Calculated properties

We ran rev-vdW-DF2 on Al-terminated NiAl(100) with one Al atom in the surface plane replaced by Sn (remark: this method missed its lab check on pure metals) and found that its seg. energy (ref. like site at depth 5.7 Å, negative favors this site) is -1.88 eV.